Simulation summary

According to WC, Sn3N4 (R-3m) has a formation energy of 0.23 eV/atom.